Simulation summary

| compound | system | method | remark | result |
|---|---|---|---|---|
| θ-Al2O3 | N–vacancy complex (N(O)–V(Al)), charge -1, spin 1/2, on the Al site with 4 O at a mean 1.77 Å and the O site with 3 Al at a mean 1.79 Å, about C1 symmetry, nucleus: O with 3 Al at 1.76 to 1.89 Å, 3.12 Å from the atom with the most spin | DD-PBE0 on HSE06 geometries | this charge is never the stable one | ¹⁷O Fermi contact term -4.19 MHz; ¹⁷O dipolar hyperfine coupling T (A∥ = a_iso + 2T) -2.42 MHz; ¹⁷O quadrupole coupling constant 2.75 MHz; net unpaired spin inside the atomic Voronoi polyhedron 0.014 electrons |
| amorphous SiO_x (x = 1.5) in a supercell of composition Si44O66 | one He atom, lowest-energy site in one cell, centered 3.02 Å from the nearest atom of the pristine glass, shortest contact He–O 3.03 Å | r2SCAN+rVV10 | not checked against measurements; the glass is a bond-switching model | incorporation energy relative to the isolated gas species (negative if bound) -0.05 eV; ΔZPE of dissolution 0.02 eV |
| low-density amorphous InGaZnO4 (mass density 5.53 g/cm³) containing an O_i defect | at a site where it rests at charge 0 as a peroxide ion, with O bonded to Zn at 2.00 Å, In at 2.16 Å, and O bonded to Zn at 2.06 Å, Zn at 2.11 Å, In at 2.28 Å | HSE06 (relaxed in HSE06) | a learned potential made the glass; not checked against measurements, and a related check on crystals missed; the RPA puts such levels lower in energy; one site in one model; includes a lasting rearrangement of the glass | transition level ε(0/-2) measured down from the CBM 0.94 eV |
| bare β-Si3N4(0001) | C atom (in C10H29N5Ta; bonded to 3 H and N; C-N 1.46 Å; one of 7 alike) of reacted Ta(NMe2)5 (split into C8H23N4Ta (on N and Si), H (on N) and C2H6N (on Si)), coverage 0.67 per nm² | r2SCAN on r2SCAN+rVV10 geometries | the surface is metastable, as it has a lower form; other products may be lower | Bader atomic charge q(C) in the electronic ground state 0.42 e; final-state partial charge on C from Bader analysis, including the charge of the core hole -0.77 e; gain in QTAIM electron population of the adsorbate due to the core hole (exaggerates the charge transfer) 0.19; full span of initial-state C 1s XPS shifts within the set of like atoms (highest − lowest) 0.68 eV |
| reaction AlH(iPr-amd)* → AlH* + iPr-amd* on Al-terminated Ni2Al3(10-11) | iPr-amd: N,N'-diisopropylacetamidinate | harmonic transition-state theory on rev-vdW-DF2 | this method missed its lab check on barriers | log₁₀ of the forward rate constant kf (s⁻¹) at 200 °C -0.5; log₁₀ of the forward rate constant kf (s⁻¹) at 300 °C 1.9; log₁₀ of the forward rate constant kf (s⁻¹) at 400 °C 3.6; log10 kb (s⁻¹ per site, unit coverages) at 300 °C -0.2 |
| aqueous conversion of [Zr(C2H4NO2)(C2H5NO2)(OH)(H2O)3]²⁺ (pentagonal bipyramidal, singlet, ligand bound by 1 amine N and 2 carboxyl O, protonated at amine N) to [Zr(C2H5NO2)2(OH)2(H2O)2]²⁺ (pentagonal bipyramidal, singlet, ligand bound by 3 carboxyl O, protonated at amine N ×2) | balanced by liquid water; ligand, in any protonation state: glycinate | LC-ωPBE-D3(BJ)/SMD//B3LYP-D4 with no outer waters | not checked against measurements | standard Gibbs energy change (ΔG°, 25 °C) 1.2 kJ/mol |
| layered hexagonal Al0.75Sc0.25N co-doped with 4.17 cat% Ca and 4.17 cat% Si, held flat | zero stress, one Al32Sc12Si2Ca2N48 special quasirandom structure (SQS) | DFT-LDA | not checked against measurements | energy above the wurtzite phase 85.0 meV per formula unit |
| a-Ga-Zn-O (cation ratio Ga:Zn = 1:5) | O atom (neighbours Ga at 1.80 Å (which has 4 O), Zn at 1.89 Å (4 O), Zn at 1.90 Å (4 O)), defect-free quenched configuration #3, spectral broadening 1 eV, measured ZnO peak used as the energy calibration standard | LAK with a full core hole on r2SCAN geometries | such values missed their lab check; a learned potential made the glass | O K-edge absorption onset at a cross section of 0.25 Mb 532.32 eV; O K-edge XAS centroid (528–548 eV) 538.73 eV; energy of the 1st of 2 peaks in the oxygen K-edge X-ray absorption spectrum 535.8 eV; absorption peak position E_peak at the O K edge (peak 2 of 2) 545.3 eV |
| zircon-type HfO4Si | Ti–Y complex (Ti(Hf)–Y(Hf)), spin-1/2 center with charge 0 and roughly C1 symmetry | r2SCAN on HSE06 geometries | - | summed spin population Σρ(Hf) 0.00 electrons; summed spin population Σρ(O) 1.03 electrons; summed spin population Σρ(Si) -0.01 electrons; summed spin population Σρ(Ti) -0.02 electrons; summed spin population Σρ(Y) 0.00 electrons |
| bare Pt(111) surface | ordered monolayer of the sulfonic acid C4H10O3S (R-SO3H → RSO3* + ½ H2, R = butyl), grafting density 4.28 molecules/nm², 2 per simulation cell | BEEF-vdW on rev-vdW-DF2 geometries | this kind of calculation missed its lab check; such changes were mostly too negative; includes a rearrangement of the surface | work function shift ΔΦ on coating -1.17 eV |
| As segregated at the Σ5 (310)[001] symmetric tilt grain boundary in bcc Mo | 1 solute atom per 0.78 nm² | r2SCAN meta-GGA | not checked against measurements | FS segregation energy with the solute in its most stable site on either fracture surface, substitutional site in bulk Mo as zero (negative = bound) -3.37 eV |
| CH2 adsorbed on Ru(0001) precovered with 1.3 dmbd per nm² | 1.59 nm² cell, dmbd: 2,3-dimethylbutadiene | optB88-vdW//rev-vdW-DF2 | the same calculation in rev-vdW-DF2 missed its lab check on clean surfaces | formation energy relative to CH4(g) and H2(g) 0.62 eV |
| amorphous In-Ga-Zn oxide (In:Ga:Zn = 3:1:1) | O atom (bonded to 3 In and 1 Zn; 3.89 Å from the defect) at interstitial H (charge -1; as a hydroxyl; nearest metals In at 2.4 Å, In at 2.7 Å, In at 2.7 Å, In at 3.0 Å and Ga at 3.2 Å) | r2SCAN meta-GGA | not checked against measurements; a learned potential made the glass; the structure isn't a minimum in HSE06; it may ionize in a larger cell; metals trap two of the electrons, and in HSE06 such forms are almost never as stable as charge +1; without the cell's charged background, about 0.2 eV higher per unit of positive charge; with the core hole its sign may differ | initial-state O 1s core-level shift (CLS) from the mean O binding energy in the defect-free film 0.11 eV; initial-state chemical shift of the O 1s XPS binding energy from the same atom's defect-free value 0.20 eV |
| polar orthorhombic Hf0.5Zr0.5O2 with Ti substituting for 12.5% of the cations | Hf14Zr14Ti4O64 SQS supercell, one configuration, matched to the polar phase's (111) plane at 0% biaxial strain, own lowest-energy orientation | r2SCAN meta-GGA | not checked against measurements | ΔE relative to the polar Pca2_1 film 0.0 meV per formula unit |
| a-In-Ga-O (cation ratio In:Ga = 2:1) | O atom (bonded to 3 In and 1 Ga; 2.55 Å from the defect) at an O vacancy (charge 0; the missing O was bonded to 3 In and 1 Ga; nearest metals In at 2.0 Å, In at 2.1 Å, In at 2.1 Å, Ga at 2.3 Å and Ga at 4.0 Å) | r2SCAN meta-GGA | not checked against measurements; a learned potential made the glass; it may ionize in a larger cell; with the core hole its sign may differ | initial-state O 1s core-level shift (CLS) from the mean O binding energy in the defect-free film 0.58 eV; initial-state chemical shift of the O 1s XPS binding energy from the same atom's defect-free value 0.27 eV |
| m-HfO2 | Ta–Zr complex (Ta(Hf)–Zr(Hf)), charge -1, spin 1, about C1 symmetry, nucleus: O with 1 Zr at 2.15 Å, 2 Hf at 2.15 to 2.23 Å and 1 Ta at 2.20 Å, 2.2 Å from the atom with the most spin | DD-PBE0 on HSE06 geometries | - | ¹⁷O Fermi contact term 1.98 MHz; ¹⁷O dipolar hyperfine coupling T (A∥ = a_iso + 2T) -2.27 MHz; ¹⁷O quadrupole coupling constant -0.99 MHz; net unpaired spin inside the atomic Voronoi polyhedron 0.084 electrons |